DFT results

- tetragonal W5Ge2Si8 in I4mm, #107, substitutional Nb on the W site (Nb_W) (site 5 of 5), x_Nb = 20%: PW91 electronic density of states near the Fermi level (within about 0.4 eV) 0.197 states/eV per atom
- rhombohedral CdHgSeTe in R3m, #160, substitutional Cl on the Se site (Cl_Se), site fraction 1/7: GGA-PBE cell parameter a 4.580 Å, lattice constant c 22.48 Å, average nearest-neighbor distance at the 4-coordinate dopant site 3.051 Å, relative change in mean atomic volume 2.303 %